First-principles data

When a zirconium substitutional on vanadium (site 2 of 2) in InV4C2Sb (P-6m2) (1 of 16 replaced) is calculated with optB88-vdW, the electronic density of states near the Fermi level (within about 0.4 eV) is 0.760 states/eV per atom.
We ran HSE06 on a hafnium substitutional on gold in A15 AuTa3 (Pm-3n) (1 of 8 replaced) and found that its electronic density of states near the Fermi level (within about 0.4 eV) is 0.783 states/eV per atom.
We ran HSE06 on a neutral platinum antisite on the arsenic site (site 2 of 2) in CaPtAs (calcium platinum arsenide) (P-6m2) (cell size N_atoms = 36) (remark: doubtful) and found that its electronic density of states near the Fermi level (within about 0.4 eV) is 0.350 states/eV per atom.
We ran HSE12 on a cobalt substitutional on palladium in NbPdSi (niobium palladium silicide) (Pnma) (1 of 8 replaced) and found that its electronic density of states near the Fermi level (within about 0.4 eV) is 0.339 states/eV per atom.
When a neutral copper monovacancy in Li2CuAs (lithium copper arsenide) (P-3m1) (cell size N_atoms = 32) is calculated with PBEsol+D3(BJ), the electronic density of states near the Fermi level (within about 0.4 eV) is 0.112 states/eV per atom.
We ran rMS-RPBEl on Co4InS8 (cobalt indium sulfide) (F-43m) and found that its electronic density of states near the Fermi level (within about 0.4 eV) is 0.541 states/eV per atom.
When a neutral Fe vacancy in Zr2FeNi9 (P4/mmm) (48-atom cell) is calculated with PBEsol, the electronic density of states near the Fermi level (within about 0.4 eV) is 0.647 states/eV per atom, the degree of spin polarisation around EF is -22.42 %, the M_tot per cell is 15.72 Bohr magnetons and the max. atomic spin moment ms is 2.995 Bohr magnetons.
When a neutral lanthanum monovacancy (next to 12 Cu, 1 La and 3 Zn) in intermetallic La3Cu8Zn (P3m1) (cell size N_atoms = 36) is calculated with PBEsol, the electronic density of states near the Fermi level (within about 0.4 eV) is 0.562 states/eV per atom.
We ran LDA on a neutral platinum monovacancy (site 6 of 8) in intermetallic Fe5Co3Pt8 (Pm) (cell size N_atoms = 32) and found that its electronic density of states near the Fermi level (within about 0.4 eV) is 0.987 states/eV per atom, its degree of spin polarisation around EF is -44.50 %, its M_tot per cell is 44.93 Bohr magnetons and its max. atomic spin moment ms is 2.971 Bohr magnetons.
We ran optPBE-vdW on a neutral cobalt antisite on the titanium site (site 3 of 3) in intermetallic Ti3TaCoAl5 (P4mm) (cell size N_atoms = 40) and found that its electronic density of states near the Fermi level (within about 0.4 eV) is 0.712 states/eV per atom, its degree of spin polarisation around EF is -2.34 % and its max. atomic spin moment ms is 1.265 Bohr magnetons.
We ran HSE06+D3(BJ) on Ta2TiPt2Se10 (tantalum titanium platinum selenide) (P1) and found that its electronic density of states near the Fermi level (within about 0.4 eV) is 0.229 states/eV per atom.
We ran LAK on WSiC2 (R3m) and found that its electronic density of states near the Fermi level (within about 0.4 eV) is 0.336 states/eV per atom.
We ran r2SCAN on Mg4Al7Ge (magnesium aluminum germanide) (C2) (large pair separation) and found that its electronic density of states near the Fermi level (within about 0.4 eV) is 0.399 states/eV per atom.
We ran PBEsol on intermetallic Rh7Pt5 (C2/m) and found that its electronic density of states near the Fermi level (within about 0.4 eV) is 1.543 states/eV per atom, its isotropic shear modulus μ (Hill approximation) is 136.0 GPa, its modulus of elasticity (Hill average) is 353.3 GPa and its ν (Hill average) is 0.299.
When a neutral strontium antisite on the barium site (site 2 of 4) in intermetallic Ba9SrCa2 (P4/mmm) (cell size N_atoms = 24) is calculated with PBEsol, the electronic density of states near the Fermi level (within about 0.4 eV) is 1.384 states/eV per atom.
We ran WC on L12 Ni3Fe (Pm-3m) and found that its electronic density of states near the Fermi level (within about 0.4 eV) is 0.821 states/eV per atom, its degree of spin polarisation around EF is -60.04 % and its max. atomic spin moment ms is 2.908 Bohr magnetons. Experiment gives Ni3Fe (Pm-3m) an ordered moment of 2.97 μB (Cu3Au type, for Fe, ordered, neutron diffraction).
We ran r2SCAN on a neutral copper monovacancy (site 1 of 4) in intermetallic Au2Cu4Sn3Bi3 (P3m1) (cell size N_atoms = 36) and found that its electronic density of states near the Fermi level (within about 0.4 eV) is 0.409 states/eV per atom.
We ran LDA on intermetallic CrRh (P4/mmm) and found that its electronic density of states near the Fermi level (within about 0.4 eV) is 1.091 states/eV per atom.
When intermetallic Fe3Pt2Ni2 (P-1) is calculated with r2SCAN, the electronic density of states near the Fermi level (within about 0.4 eV) is 0.709 states/eV per atom, the degree of spin polarisation around EF is -61.41 % and the max. atomic spin moment ms is 3.162 Bohr magnetons.
We ran r2SCAN on a neutral hafnium monovacancy in Hf3ZrC4 (hafnium zirconium carbide) (Pm-3m) (cell size N_atoms = 32) (remark: doubtful: the cell's symmetry or starting geometry may have kept it from a lower structure) and found that its electronic density of states near the Fermi level (within about 0.4 eV) is 0.242 states/eV per atom.
We ran LDA on a neutral Si-on-C antisite (site 2 of 2) in GeSi11C2 (Cm) (28-atom cell) and found that its electronic density of states near the Fermi level (within about 0.4 eV) is 0.057 states/eV per atom.
When a neutral Co-on-Ti antisite (11-fold site) in Ti6CoS2 (P31m) (27-atom cell) is calculated with LDA, the electronic density of states near the Fermi level (within about 0.4 eV) is 0.861 states/eV per atom.
When SnTiNb2S8 (tin titanium niobium sulfide) (Cm) is calculated with r2SCAN+D3(BJ), the electronic density of states near the Fermi level (within about 0.4 eV) is 0.349 states/eV per atom.
When a thallium substitutional on gallium in intermetallic ZrAuGaSn (Pmmm) (1 of 8 replaced) is calculated with r2SCAN-L, the electronic density of states near the Fermi level (within about 0.4 eV) is 0.437 states/eV per atom.